crystal, space group, system, theory, remark, result
gas-phase ion-pair formation e⁻ + Sb(NMe2)2 → Sb(NMe2)⁻ + NMe2⁺ (rearranged) + e⁻, -, -, ωB97M-V//ωB97X-D3(BJ), not checked against measurements, thermochemical threshold at 0 K 6.76 eV
Ni(111) (clean surface), -, "surface Ni atom (bonded to H and 9 Ni, and to S of the adsorbate; 0.1 Å above the adsorbate-free surface's top heavy atom) beside reacted EtSH (split into C2H5S (on Ni) and H (on Ni)), surface concentration Γ = 1.20 nm⁻²", PBEsol ΔSCF on r²SCAN+rVV10 geometries, "its lab check passed, but had no case like this; its calibration, in a metal, may not carry over; other products may be lower; about the mean of a spin-split line", "Ni 2p3/2 binding energy (referenced to the Fermi level, calibrated to one measured line) 852.35 eV"
VSi2, P6222, "O migration by the interstitial mechanism, in the fastest direction, within the (001) plane, under 1 bar each of H2O and H2, as if the solution stayed dilute and no compound formed", RPBE + harmonic transition-state theory on rescaled r²SCAN geometries and vibrations, not checked against measurements; a lower path may have been missed, log10 permeability in atoms/(m·s) at 100 °C -21.7; log10 permeability in atoms/(m·s) at 400 °C -3.3; log10 permeability in atoms/(m·s) at 800 °C 5.5
Si (elemental silicon), -, "substitutional Zn dopant paired with the Cr interstitial (Zn_{Si}–Cr_{i}), M_tot = 4 μ_B at q = 0, M_tot = 5 μ_B at q = -1", HSE06, such values missed their lab check, "spectral width of the emission at T = 0 K (e⁻ capture, initial q = 0) 0.10 eV"
a shorted capacitor of tetragonal (P4mm) KNbO3 (001) between SrO-ended SrMoO3(001) electrodes, -, "17 cation planes thick, ending in NbO2, cubic perovskite SrMoO3 strained to fit the film, started as one domain, polarity named as it started, planes counted from the interface that the polarization points away from", r²SCAN+rVV10, "not checked against measurements; the film split into two opposed domains, so its polarization and field are only means", DOS(EF) of cation plane 13 0.66 per eV per cation; DOS(EF) of cation plane 14 0.0071 per eV per cation; DOS(EF) of cation plane 15 0.43 per eV per cation; DOS(EF) of cation plane 16 0.0046 per eV per cation; DOS(EF) of cation plane 17 0.38 per eV per cation
"a-Si2N2O slab carrying 1.7 NH2, 3.4 OH and 3.4 NH per nm² of surface", -, "etch step (*N)(*O)2Si(NH2) + H2O(g) → (*N)(*O)Si(NH2)(OH) + *OH (H2O breaking the Si-O back bond), at the Si atom initially bonded to two O (1.63, 1.64 Å) and two N (1.71, 1.72 Å), 1.63 Å bond cleaved, 1.18 nm² surface cell", r²SCAN+rVV10, "its edge-sharing tetrahedra may be unusually reactive; one patch of a glass that a learned potential made; one site of one small amorphous model; the surface is metastable, as it has a lower form", ΔZPE_rxn (separated reactants → product) 0.10 eV
substitutional N on an O site near the amorphous Al2O3/amorphous InGa3Zn2O8 interface, -, "4-coordinated site (all Al) in amorphous Al2O3, 5.2 Å away from interface 1", HISS, one site in one model; shallow levels aren't counted; includes a wider rearrangement of the stack; a more oxidized form may be more stable, energetically favored charge state with the Fermi level at the top of the valence band of amorphous InGa3Zn2O8 5 e; stable charge state at the CBM of amorphous InGa3Zn2O8 -1 e
clean wz-ZnO(10-10) surface, -, "surface Zn atom (bonded to 3 O, and to N of the adsorbate; 0.1 Å below the adsorbate-free surface's top heavy atom) beside the adsorbed product of the step SiH(NMe2)3 → SiH(NMe2)2* + NMe2*, surface concentration Γ = 0.75 nm⁻²", r²SCAN ΔSCF on r²SCAN+rVV10 geometries, "its lab check passed, but had no case like this; the product may have lower forms", binding energy offset of the zinc 2p3/2 photoemission peak from the substrate's own peak 1.09 eV; Zn 2p3/2 initial-state shift vs. the substrate line 1.11 eV; Zn 2p3/2 core-level shift from the substrate line (final-state part only) -0.02 eV
ordered In0.5Al0.5P, "P-4m2, tetragonal", "C interstitial (C_{i}), each chemical potential set to the energy per atom of the pure element", HSE06, a lower state may be missing; not checked against measurements, defect formation energy with EF halfway between the VBM and CBM 4.45 eV; defect charge state q (EF at midgap) 1 e; defect formation energy at the valence band maximum (q = +2) 3.20 eV; defect formation energy at the valence band maximum (q = +1) 3.32 eV; defect formation energy at the valence band maximum (q = 0) 4.47 eV; defect formation energy at the valence band maximum (q = -1) 5.88 eV
pristine β-Ga2O3(010), -, "surface Ga atom (bonded to 5 O; 1.7 Å below the adsorbate-free surface's top heavy atom) beside intact adsorbed HfCl4, surface concentration Γ = 0.73 nm⁻²", r²SCAN ΔSCF on r²SCAN+rVV10 geometries, "its lab check passed, but had no case like this; the surface is metastable, as it has a lower form; its calibration, in a metal, may not carry over; at best metastable, as a reacted form is lower; a bond of the surface opens", "Ga 2p3/2 BE (vs. E_vac of the adsorbate-free surface, one-point calibration to experiment) 1123.50 eV"
"the aqueous conversion of [Sn(NH2OH)(H2O)4]²⁺ (roughly square pyramidal, singlet, ligand bound by 1 O on N, protonated at amine N) to [Sn(NH2OH)(H2O)3]²⁺ (seesaw, singlet, ligand bound by 1 O on N, protonated at amine N)", -, "balanced by liquid water; ligand, in any protonation state: hydroxylamine", r²SCAN-D4/SMD//B3LYP-D4 with no outer waters, not checked against measurements, "standard Gibbs energy change (ΔG°, 25 °C) 1.2 kJ/mol"
substitutional Zn on an Hf site near the amorphous HfO2/amorphous In3GaZn2O8 interface, -, "8-coordinated site (all O) in amorphous HfO2, 2.0 Å away from interface 1", HSE06, one site in one model; a metastable level; includes a wider rearrangement of the stack; involves a charge at which the stack's own anions bond to each other; this method missed its lab check; includes rebonding, vertical CTL (+1 → 0) referenced to the VBM of a-In3GaZn2O8 2.48 eV; E_relax after vertical transition (+1 → 0) 1.80 eV; vertical CTL (0 → +1) referenced to the VBM of a-In3GaZn2O8 -0.40 eV; E_relax after vertical transition (0 → +1) 1.08 eV; ΔQ (+1/0) 6.2 amu^½ Å
"zinc-blende ZnS(110), with one H2S for each top Zn, a third of them split into SH and H", -, "O atom (bonded to Mo; accepting an H bond from S; one of 2 alike) of intact adsorbed MoO2Cl2, coverage 0.82 per nm²", r²SCAN ΔSCF on r²SCAN+rVV10 geometries, "its lab check passed, but had no case like this; the surface is metastable, as it has a lower form; less sure, as electrons probably drifted into a level that the hole pulls down", "O 1s BE (vs. E_vac of the adsorbate-free surface, one-point calibration to experiment) 535.87 eV"
"aqueous conversion of [In(CH2N5)2(OH)(H2O)3] (distorted octahedral, singlet, ligand bound by 2 ring N) to [In(CH2N5)(CH3N5)(OH)2(H2O)2] (octahedral, singlet, ligand bound by 2 ring N, protonated at ring N)", -, "balanced by liquid water; ligand, in any protonation state: 5-aminotetrazolate", LC-ωPBE-D3(BJ)/SMD//B3LYP-D4 with no outer waters, not checked against measurements, "standard Gibbs energy change (ΔG°, 25 °C) -6.7 kJ/mol"
reaction Al(CH3)2Cl* → Al(CH3)Cl* + CH3* on Al-terminated θ-CuAl2(001) precovered with 2.2 Me-amd per nm², -, "1.83 nm² cell, Me-amd: N,N'-dimethylacetamidinate", RPBE//rev-vdW-DF2, "the layer has a lower arrangement that the search missed; the barrier may be too high, as the path starts above the reactants' lowest state; counts from the reactant's rearranged layer; the top may be too high, as its layer is in a higher form than the reactant's; the clean surface's cell may differ in width", "transition-state destabilisation relative to the clean surface, both energies referenced to the gas (positive = less stable) 1.44 eV"
a-InGaZnO (In:Ga:Zn = 1:3:2) with one O atom replaced by F, -, "threefold O site in the pristine host, with Ga at 1.87 Å and In at 2.07 and 2.07 Å", r2SCAN, a learned potential made the glass; not checked against measurements; one site in one model, "Fermi level, counted upwards from the conduction band minimum, at which the ion takes two electrons and parts into a neutral O vacancy and a distant ion (charge +1) 0.34 eV"
amorphous InGaO_x (In/Ga = 1/5), -, "H atom (neighbours Ga at 1.59 Å (which has 3 O), Ga at 1.96 Å (4 O); nearest O at 2.20 and 2.61 Å) at an O vacancy holding one H (charge +1; as H on metal; the missing O was bonded to 3 Ga; nearest metals Ga at 1.8 Å, Ga at 1.9 Å, Ga at 2.2 Å, Ga at 3.6 Å and Ga at 3.8 Å)", LAK on r²SCAN geometries, "such values missed their lab check, which had only other elements; a learned potential made the glass", C_Q(²H) 0.077 MHz; quadrupole asymmetry parameter η 0.34
gaseous GeBrI2, -, name: bromodiiodogermyl radical, binary-encounter-Bethe (BEB) theory on G0W0 levels//ωB97X-D3(BJ), not checked against measurements, incident electron energy at maximum ionization cross section 54 eV
alpha-aluminium oxide, -, "F-on-O substitution paired with a Ge-on-Al substitution (F_{O}–Ge_{Al}), charge -1, spin 1/2, about C1 symmetry, nucleus: O with 4 Al at 1.87 to 1.98 Å, 2.89 Å from the atom with the most spin", HSE06, this charge is never the stable one, ¹⁷O A-tensor eigenvalue of smallest magnitude -60.1 MHz; oxygen-17 hyperfine interaction tensor eigenvalue with the middle absolute value -60.4 MHz; oxygen-17 hyperfine interaction tensor eigenvalue farthest from zero -77.3 MHz; core contribution to the ¹⁷O Fermi contact term 3.33 MHz
GaN (gallium(III) nitride), -, "In-on-Ga substitution paired with a Ga monovacancy (In_{Ga}–V_{Ga}), charge -2, spin 1/2, about Cs symmetry, nucleus: Ga with 4 N at 1.93 to 1.96 Å, 3.02 Å from the atom with the most spin", PBEsol on HSE06 geometries, the isotropic part lacks core polarization, A_iso(⁶⁹Ga) -7.87 MHz; dipolar hyperfine coupling T(⁶⁹Ga) (A∥ = A_iso + 2T) 0.30 MHz
gas-phase ligand exchange Mo(CH2CHCH2)Cp(CO)2 + Al(CH3)3 → Mo(CH2CHCH2)(CH3)(CO)2 + Al(CH3)2Cp, -, -, ωB97X-D3(BJ), -, "ΔSr(T = 298 K, P = 1 bar) 33.1 J/(mol K)"
Pd2Si (dipalladium silicide), "P-62m, hexagonal", "structure type Fe2P, tensile axis ∥ [0001], other σij = 0", r2SCAN, past the first instability in r2SCAN, energy relative to the unstrained structure at 12.5% tensile strain 51.5 meV/atom; energy relative to the unstrained structure at 15% tensile strain 75.0 meV/atom; energy relative to the unstrained structure at 17.5% tensile strain 102.7 meV/atom; energy relative to the unstrained structure at 20% tensile strain 134.4 meV/atom; energy relative to the unstrained structure at 22.5% tensile strain 169.3 meV/atom; energy relative to the unstrained structure at 25% tensile strain 207.1 meV/atom
"MFM capacitor at 0 V (ferroelectric: tetragonal P4mm PbTiO3 (001), both electrodes: Rh (001))", -, "16 cation planes, TiO2/PbO terminated (bottom/top), fcc Rh electrodes strained to the film, abrupt monodomain model, P pointing away from the top interface", HSE06 band edges on the r²SCAN+rVV10 line-up, "this method missed its lab check; carriers spilled into the film in r2SCAN+rVV10, so barriers and fields reflect a pinned band edge, not the interface", electron SBH at the interface on the tail side of the polarization vector 1.39 eV; electron injection barrier at the electrode to which the polarization points 0.07 eV; p-type Schottky barrier with polarisation pointing away from the interface 1.48 eV; depth of the valence-band maximum below the electrode Fermi level (P toward the interface) 2.80 eV
hexagonal lanthanum(III) oxide, -, "N-on-O substitution (N_{O}), M_tot = 0 μ_B at q = +5, M_tot = 1 μ_B at q = +4", r2SCAN, an unsure charge correction; such energies were too low in their lab check, "vertical PL energy, conduction band electron captured by the defect at q = +5 2.57 eV"